Calculated properties

Calculations on pyrite-type ZnO2 (+3% biaxial strain in the (001) plane, other dimensions held) with r²SCAN yield a strain energy of 18.12 meV per atom and a half-trace of the in-plane stress tensor (compression negative) of 9.179 GPa.
With WC, we obtain for trigonal GeSi2 (P3m1) (+2.4% uniaxial strain along [0001], other dimensions held) a strain energy of 6.517 meV per atom and a uniaxial stress (tension positive) of 4.110 GPa.
With AM05, we obtain for tetragonal ordered PbS0.4Se0.6 (I4/mmm) (+3% biaxial strain in the (001) plane) a strain energy of 20.07 meV per atom and a half-trace of the in-plane stress tensor (compression negative) of 3.598 GPa.
Calculations on B3 MgTe (-3% biaxial strain in the (111) plane) with LDA yield a strain energy of 12.59 meV per atom and a half-trace of the in-plane stress tensor (compression negative) of -2.081 GPa.
With PET-OMat-S (machine-learned potential), we obtain for tetragonal LuCoIrGe2 (I-4m2) (+1.5% biaxial strain in the (001) plane) a strain energy of 5.188 meV per atom and a half-trace of the in-plane stress tensor (compression negative) of 3.252 GPa.
With LDA, we obtain for HfPtS4 (P-3m1) (-2% biaxial strain in the (0001) plane) a strain energy of 10.22 meV per atom and a half-trace of the in-plane stress tensor (compression negative) of -4.359 GPa.
Calculations on MgZnSeS (P1) (-1.2% biaxial strain in the (001) plane) with PET-MAD-S 1.6 (machine-learned potential) yield a strain energy of 1.937 meV per atom and a half-trace of the in-plane stress tensor (compression negative) of -1.139 GPa.
With r²SCAN, we obtain for triclinic Ag2GaBSSe3 (P1) (+2% biaxial strain in the (001) plane, other dimensions held) a strain energy of 7.446 meV per atom and a half-trace of the in-plane stress tensor (compression negative) of 2.716 GPa.
With GGA-PBEsol, we obtain for tetragonal Pb4S2SeTe (P4mm) (+4.5% uniaxial strain along [100]) a strain energy of 9.068 meV per atom and a uniaxial stress (tension positive) of 2.260 GPa.
Calculations on rhombohedral YGaCO (R-3m) (-3% uniaxial strain along [1-100]) with r²SCAN yield a strain energy of 10.85 meV per atom and a uniaxial stress (tension positive) of -8.545 GPa.
With PET-OMAD-S (machine-learned potential), we obtain for Al4NP3 (Amm2) (+0.75% biaxial strain in the (001) plane) a strain energy of 0.808 meV per atom and a half-trace of the in-plane stress tensor (compression negative) of 0.990 GPa.
Calculations on L21 Co2MnGa (+2% biaxial strain in the (111) plane) with PET-OMat-S (machine-learned potential) yield a strain energy of 11.38 meV per atom and a half-trace of the in-plane stress tensor (compression negative) of 7.494 GPa.
With r²SCAN, we obtain for Sc2PbTiO6 (R3) (+3.6% biaxial strain in the (0001) plane) a strain energy of 31.72 meV per atom and a half-trace of the in-plane stress tensor (compression negative) of 11.07 GPa.
With PET-MAD-S 1.6+D3(BJ) (machine-learned potential), we obtain for triclinic SiAsS (P-1) (-1.2% uniaxial strain along [100]) a strain energy of 0.317 meV per atom and a uniaxial stress (tension positive) of -0.365 GPa.
Calculations on tetragonal SnSi2 (I41/amd) (-0.75% biaxial strain in the (001) plane) with PET-OMat-S (machine-learned potential) yield a strain energy of 0.965 meV per atom and a half-trace of the in-plane stress tensor (compression negative) of -0.832 GPa.
With r²SCAN, we obtain for hexagonal SrHOI (P63mc) (-1% biaxial strain in the (0001) plane) a strain energy of 1.162 meV per atom and a half-trace of the in-plane stress tensor (compression negative) of -0.829 GPa.